PET-MAD-S 1.6 (machine-learned potential) gives CdHgTe<sub>2</sub> [P3m1, #156] (+5.4% shear deformation between [11-20] and [1-100]) an energy relative to the unstrained cell of 3.962 meV/atom and a shear stress of 0.661 GPa.

PBE+D3(BJ) gives 1T-HfSe<sub>2</sub> (+1% isotropic strain within the (0001) plane) an energy relative to the unstrained cell of 1.654 meV/atom and a mean in-plane stress, positive in tension of 1.362 GPa.

PBEsol gives PbZrO<sub>3</sub> [P4mm, #99] (+3.6% isotropic strain within the (100) plane) an energy relative to the unstrained cell of 23.04 meV/atom and a mean in-plane stress, positive in tension of 6.503 GPa.

rigid-ion Morse (force field) predicts that Mg<sub>2</sub>ZnO<sub>3</sub> [P-3m1, #164] (uniaxial strain ∥ [0001]: -1.5%) has an energy relative to the unstrained cell of 1.803 meV/atom and a uniaxial stress, positive in tension of -4.077 GPa.

LDA predicts that Ga2TeSe [R3m] (-2% biaxial strain in the (0001) plane) has an energy relative to the unstrained cell of 6.769 meV/atom and a mean in-plane stress, positive in tension of -2.161 GPa.

LDA predicts that Sn<sub>2</sub>GeSi [R3m, #160] (+3.6% isotropic strain within the (0001) plane) has an energy relative to the unstrained cell of 26.48 meV/atom and a mean in-plane stress, positive in tension of 4.013 GPa.

MACE-MPA-0 (machine-learned potential) gives PdNi [P-3m1, #164] ((0001) biaxial strain, ε<sub>∥</sub> = -3%, ε<sub>⊥</sub> = 0) an energy relative to the unstrained cell of 35.10 meV/atom and a mean in-plane stress, positive in tension of -15.52 GPa.

rigid-ion Morse (force field) gives SnGeSi2O8 [Pm] (-1% biaxial strain in the (001) plane) an energy relative to the unstrained cell of 2.741 meV/atom and a mean in-plane stress, positive in tension of -4.642 GPa.

rigid-ion Morse (force field) gives Ba<sub>2</sub>TiSnO<sub>6</sub> [P4/mmm, #123] ((001) biaxial strain, ε<sub>∥</sub> = +4.5%, ε<sub>⊥</sub> = 0) an energy relative to the unstrained cell of 51.74 meV/atom and a mean in-plane stress, positive in tension of 12.12 GPa.

MACE-MPA-0 (machine-learned potential) gives EuPb<sub>3</sub> [P4/mmm, #123] (+1.8% shear deformation between [110] and [001]) an energy relative to the unstrained cell of 0.678 meV/atom and a shear stress of 0.394 GPa.

CHGNet 0.3.0 (machine-learned potential) predicts that a free-standing 2D crystal of Ti<sub>3</sub>SnSe<sub>8</sub> (ε<sub>biax</sub> = +1% in plane) has an energy relative to the unstrained cell of 1.011 meV/atom and a mean in-plane stress, positive in tension of 0.386 N/m.

MACE-MPA-0+D3(BJ) (machine-learned potential) gives CdZnTe<sub>2</sub> [Cm, #8] (-3% isotropic strain within the (001) plane) an energy relative to the unstrained cell of 10.82 meV/atom and a mean in-plane stress, positive in tension of -1.859 GPa.

PET-MAD-S 1.6 (machine-learned potential) gives galena (PbS) [Fm-3m] (+2.4% shear strain between [001] and [110]) an energy relative to the unstrained cell of 0.746 meV/atom and a shear stress of 0.385 GPa.

PET-OMAD-S (machine-learned potential) gives a free-standing 2D crystal of HfNbS<sub>4</sub> (ε<sub>biax</sub> = +2% in plane) an energy relative to the unstrained cell of 7.620 meV/atom and a mean in-plane stress, positive in tension of 1.708 N/m.

LDA gives luzonite-type In<sub>3</sub>GaAs<sub>4</sub> [P-43m, #215] (uniaxial strain ∥ [110]: -4.5%) an energy relative to the unstrained cell of 13.98 meV/atom and a uniaxial stress, positive in tension of -3.962 GPa.

optB88-vdW predicts that W<sub>2</sub>MoS<sub>3</sub>Se<sub>3</sub> [Cm, #8] ((001) biaxial strain, ε<sub>∥</sub> = +1.6%, ε<sub>⊥</sub> = 0) has an energy relative to the unstrained cell of 4.132 meV/atom and a mean in-plane stress, positive in tension of 1.961 GPa.

LDA predicts that B1 PbSe (-3% strain along [111], no Poisson relaxation) has an energy relative to the unstrained cell of 6.010 meV/atom and a uniaxial stress, positive in tension of -2.522 GPa.

LDA predicts that rock salt YN (-4.5% strain along [110], no Poisson relaxation) has an energy relative to the unstrained cell of 33.87 meV/atom and a uniaxial stress, positive in tension of -17.86 GPa.

PBEsol gives Zr<sub>2</sub>TiPtSi<sub>4</sub> [Pm, #6] ((001) biaxial strain, ε<sub>∥</sub> = -3%, ε<sub>⊥</sub> = 0) an energy relative to the unstrained cell of 35.59 meV/atom and a mean in-plane stress, positive in tension of -12.21 GPa.

MACE-MPA-0 (machine-learned potential) predicts that VWSi<sub>4</sub> [C2/m, #12] ((001) biaxial strain, ε<sub>∥</sub> = +3%, ε<sub>⊥</sub> = 0) has an energy relative to the unstrained cell of 41.29 meV/atom and a mean in-plane stress, positive in tension of 15.49 GPa.

MACE-MPA-0+D3(BJ) (machine-learned potential) gives Ti<sub>4</sub>N<sub>4</sub>SO [Cm, #8] (+3% shear deformation between [100] and [010]) an energy relative to the unstrained cell of 0.671 meV/atom and a shear stress of 0.432 GPa.

PBE gives c-Hf<sub>3</sub>N<sub>4</sub> ((111) biaxial strain, ε<sub>∥</sub> = +2%, ε<sub>⊥</sub> = 0) (remark: doubtful) an energy relative to the unstrained cell of 11.48 meV/atom.

PET-MAD-S 1.6 (machine-learned potential) predicts that VW<sub>3</sub>CN<sub>3</sub> [P3m1, #156] (+2.25% shear deformation between [11-20] and [1-100]) has an energy relative to the unstrained cell of 2.386 meV/atom and a shear stress of 3.677 GPa.

MACE-MPA-0 (machine-learned potential) predicts that CoNi<sub>4</sub>Si<sub>10</sub> [R-3m, #166] (uniaxial strain ∥ [0001]: -1.5%) has an energy relative to the unstrained cell of 1.795 meV/atom and a uniaxial stress, positive in tension of -2.951 GPa.

PBE gives P<sub>2</sub>TeO<sub>8</sub> [Pnnm, #58] ((001) biaxial strain, ε<sub>∥</sub> = +4.5%, ε<sub>⊥</sub> = 0) an energy relative to the unstrained cell of 15.74 meV/atom and a mean in-plane stress, positive in tension of 4.574 GPa.

revTPSS predicts that GeSiO<sub>4</sub> [Cc, #9] (+2% isotropic strain within the (100) plane) has an energy relative to the unstrained cell of 0.352 meV/atom and a mean in-plane stress, positive in tension of 0.566 GPa.

PBEsol gives rhombohedral Al<sub>4</sub>C<sub>3</sub> [R-3m, #166] (uniaxial strain ∥ [0001]: -1%) an energy relative to the unstrained cell of 1.278 meV/atom and a uniaxial stress, positive in tension of -3.607 GPa.

MACE-MPA-0+D3(BJ) (machine-learned potential) gives cubic K2SnBr6 [Fm-3m] (+1.5% biaxial strain in the (001) plane, other dimensions held) an energy relative to the unstrained cell of 1.321 meV/atom and a mean in-plane stress, positive in tension of 0.417 GPa.

MEAM (force field) gives AlN [Fm-3m, #225] (-1% isotropic strain within the (001) plane) an energy relative to the unstrained cell of 2.963 meV/atom and a mean in-plane stress, positive in tension of -5.684 GPa.

r²SCAN+rVV10 gives SnSiTe [P4/nmm, #129] (+0.8% isotropic strain within the (001) plane) (remark: doubtful) an energy relative to the unstrained cell of 1.581 meV/atom.

MACE-MPA-0+D3(BJ) (machine-learned potential) predicts that RbLaF<sub>4</sub> [R-3m, #166] (-0.8% isotropic strain within the (0001) plane) has an energy relative to the unstrained cell of 0.901 meV/atom and a mean in-plane stress, positive in tension of -0.948 GPa.

SevenNet-l3i5 (machine-learned potential) gives L12 Pt<sub>3</sub>Ni [Pm-3m, #221] ((001) biaxial strain, ε<sub>∥</sub> = +1%, ε<sub>⊥</sub> = 0) an energy relative to the unstrained cell of 4.503 meV/atom and a mean in-plane stress, positive in tension of 4.811 GPa.